DFT results

r2SCAN+rVV10 with HSE06 band edges run on Al4Sb3As (P-43m), I on Sb's site, an ordered alloy (remark: a further charge may be stable) finished: highest stable charge = 2 e, lowest stable charge = 0.00 e
DD-RSH-CAM run on ordered In₀.₅Al₀.₅P (P4̄m2), Au interstitial (remark: a lower state may be missing; this method missed its lab check) finished: highest stable charge = 1 e, lowest stable charge = -1 e
DD-RSH-CAM run on stibnite antimony trisulfide, Y incorporated on the Sb sublattice, on the 4c site with 5 S neighbours at a mean 2.70 Å (remark: a lower state may be missing; a further charge may be stable) finished: highest stable charge = 2 e, lowest stable charge = -2 e
r2SCAN with HSE06 band edges run on ordered Ga₀.₈₇₅Al₀.₁₂₅As (F4̄3m), Ag incorporated on the Ga sublattice, an ordered alloy, on the 24g site with 4 As neighbours at a mean 2.46 Å finished: highest stable charge = 0.00 e, lowest stable charge = -2 e
hybrid DFT (HSE06) run on ordered Mg₀.₅Zn₀.₅Se (P4̄m2), As interstitial, an ordered alloy (remark: a lower state may be missing; the guest may have taken a host atom's site; this method missed its lab check) finished: highest stable charge = 3 e
DD-RSH-CAM run on luzonite Ga₀.₇₅Al₀.₂₅As (P4̄3m), N interstitial, an ordered alloy (remark: a lower state may be missing; this method missed its lab check) finished: highest stable charge = 1 e, lowest stable charge = -1 e
DD-RSH-CAM run on cubic BAs (F-43m), Sr on B's site (remark: this method missed its lab check) finished: highest stable charge = 1 e, lowest stable charge = -1 e
hybrid DFT (HSE06) run on ordered Ga₀.₂₅Al₀.₇₅P (P4̄3m), Re incorporated on the Al sublattice, an ordered alloy (remark: a charge may not be stable) finished: highest stable charge = 2 e
DD-RSH-CAM run on zinc-blende ZnS (F-43m), I on S's site (remark: this method missed its lab check) finished: highest stable charge = 1 e, lowest stable charge = 0.00 e
DD-RSH-CAM run on Aurivillius-phase strontium bismuth tantalate (Cmc2₁), Ga incorporated on the Ta sublattice (remark: a further charge may be stable) finished: highest stable charge = 2 e, lowest stable charge = -2 e
r2SCAN+rVV10 with HSE06 band edges run on ordered Mg₀.₇₅Cd₀.₂₅Te (P4̄3m), Na incorporated on the Cd sublattice, an ordered alloy (remark: a further charge may be stable; this method missed its lab check) finished: highest stable charge = 0.00 e, lowest stable charge = -1 e
DD-RSH-CAM run on zinc-blende ZnSe (F-43m), K on Zn's site (remark: this method missed its lab check) finished: highest stable charge = 1 e, lowest stable charge = -1 e
r2SCAN with HSE06 band edges run on lead zirconate (PbZrO₃) (Pbam), Ge incorporated on the Pb sublattice, on the 4g site with 4 O neighbours at a mean 2.50 Å finished: highest stable charge = 2 e
r2SCAN with HSE06 band edges run on rhombohedral barium titanate, Na incorporated on the Ba sublattice (remark: a further charge may be stable; this method missed its lab check) finished: highest stable charge = 1 e, lowest stable charge = -1 e
DD-RSH-CAM run on orthorhombic antimony selenide, C incorporated on the Se sublattice, on the 4c site with 3 Sb neighbours at a mean 2.87 Å (remark: a further charge may be stable) finished: highest stable charge = 4 e, lowest stable charge = -2 e
hybrid DFT (HSE06) run on ordered GeSe₀.₂₅S₀.₇₅ (P1̄), Zr incorporated on the Ge sublattice, an ordered alloy, on the 2i site with 2 S + 1 Se neighbours at a mean 2.48 Å (remark: a further charge may be stable) finished: highest stable charge = 2 e, lowest stable charge = 0.00 e
hybrid DFT (HSE06) run on Bi1 Sb1 Te3 (P2/m), Co incorporated on the Bi sublattice, an ordered alloy (remark: a further charge may be stable; this method missed its lab check) finished: highest stable charge = 0.00 e
DD-RSH-CAM run on Bi3 Sb1 Te6 (R3̄m), Si incorporated on the Te sublattice, an ordered alloy, on the 6c site with 3 Bi neighbours at a mean 3.07 Å (remark: a charge may not be stable; this method missed its lab check) finished: highest stable charge = 4 e
DD-RSH-CAM run on BN (F-43m), Pt on B's site (remark: a charge may not be stable) finished: highest stable charge = 3 e
hybrid DFT (HSE06) run on ordered AlSb₀.₁₂₅As₀.₈₇₅ (F4̄3m), Mg incorporated on the Al sublattice, an ordered alloy, on the 16e site with 3 As + 1 Sb neighbours at a mean 2.49 Å (remark: a further charge may be stable; not checked against measurements) finished: highest stable charge = 0.00 e, lowest stable charge = -1 e
hybrid DFT (HSE06) run on ordered Ga₀.₁₂₅Al₀.₈₇₅N (Cm), Au interstitial, an ordered alloy (remark: a lower state may be missing; a further charge may be stable; this method missed its lab check) finished: highest stable charge = 1 e, lowest stable charge = -1 e
hybrid DFT (HSE06) run on ordered In₀.₂₅Al₀.₇₅P (P4̄3m), Mg interstitial, an ordered alloy (remark: a lower state may be missing; a further charge may be stable; this method missed its lab check) finished: highest stable charge = 2 e
r2SCAN+rVV10 with HSE06 band edges run on rhombohedral bismuth telluride, Sb incorporated on the Te sublattice, on the 6c site with 3 Bi + 2 Te neighbours at a mean 3.36 Å (remark: a charge may not be stable; a further charge may be stable; this method missed its lab check) finished: highest stable charge = 1 e, lowest stable charge = -1 e
r2SCAN with HSE06 band edges run on rutile titanium dioxide, In incorporated on the Ti sublattice (remark: this method missed its lab check) finished: highest stable charge = 1 e
hybrid DFT (HSE06) run on ferroelectric lithium niobate (R3c), Bi incorporated on the Nb sublattice (remark: the carriers may be the host's own; a charge may not be stable) finished: highest stable charge = 4 e
dielectric-dependent range-separated hybrid r2SCAN run on Cr atom adsorbed on the surface of a freestanding 1T-SnS₂ monolayer (remark: a further charge may be stable) finished: highest stable charge = 2 e, lowest stable charge = 0.00 e
hybrid DFT (HSE06) run on ordered Ga₀.₇₅Al₀.₂₅P (P4̄3m), Mg interstitial, an ordered alloy (remark: a further charge may be stable; a lower state may be missing; this method missed its lab check) finished: highest stable charge = 2 e, lowest stable charge = 0.00 e
r2SCAN+rVV10 with HSE06 band edges run on ordered Ga₀.₅Al₀.₅Sb (P4̄m2), As incorporated on the Ga sublattice, an ordered alloy (remark: a charge may not be stable) finished: highest stable charge = 2 e
r2SCAN+rVV10 with HSE06 band edges run on rhombohedral bismuth selenide, Sr incorporated on the Bi sublattice (remark: this method missed its lab check) finished: highest stable charge = 0.00 e, lowest stable charge = -1 e
DD-RSH-CAM run on Si2CN4 (Aea2), Mn on Si's site (remark: a charge may not be stable; the carriers may be the host's own; this method missed its lab check) finished: highest stable charge = 3 e
DD-RSH-CAM run on rhombohedral YOF (R-3m), Pb on Y's site (remark: a further charge may be stable; this method missed its lab check) finished: highest stable charge = 1 e, lowest stable charge = -1 e
r2SCAN with HSE06 band edges run on ordered Hf₀.₅Zr₀.₅O₂ (P1̄), Ga incorporated on the Hf sublattice, an ordered alloy (remark: a further charge may be stable; this method missed its lab check) finished: highest stable charge = 1 e, lowest stable charge = -1 e